Cu2CoMn3(PO4)6 (P1) | r2SCAN+U | modulus of rigidity (G): 50.2 GPa | Young's modulus: 134 GPa | Poisson coefficient: 0.34 | D_calc: 3.65 g/cc | bulk modulus (K): 135 GPa | elastic anisotropy (universal index): 0.94